WMoRu2 (space group Pmmm), on the lattice of WMoPt2 by HSE06 hybrid DFT → density of states within about 0.2 eV of the Fermi level 0.798 states/eV per atom, mean Fermi velocity 6.703 10⁵ m/s
Co3 In2 W1 (space group #123) by AM05 → volume 13.8 Å³ per atom